Calculated properties

Formula & Space group & Theory & Result \\
\hline
Sc4Zr7Pb2B20 & P-6m2 & r2SCAN & E$_f$ -0.9 eV per atom \\
orthorhombic Nb$_9$Ru$_7$O$_{32}$ & Fmm2, No. 42 & r2SCAN & modulus of rigidity (G) 97 GPa; Young's modulus E 256 GPa \\
tetragonal CuPt$_2$Lu & P4/mmm, No. 123 & r2SCAN & modulus of rigidity (G) 71 GPa; Young's modulus E 187 GPa \\
orthorhombic Zr$_3$AlSi$_2$Se$_3$ & Pmmn, No. 59 & r2SCAN & bulk modulus 112 GPa \\
orthorhombic PuAl$_2$N$_3$ & Cmc2$_1$, No. 36 & r2SCAN & calculated density 7.37 g/cm3; energy relative to competing phases 139 meV per atom; atomization energy per atom 5.60 eV per atom \\
monoclinic AgPH$_2$S & P2, No. 3 & r²SCANh & calculated smallest direct gap 3.11 eV; calculated density 3.22 g/cm3; energy relative to competing phases 32 meV per atom \\
GeMoO5 & P4/n & HSE06 & calculated energy gap 4.0 eV \\
Fe6Al2C & Fm-3m & r2SCAN & modulus of rigidity (G) 55 GPa; Young's modulus E 149 GPa \\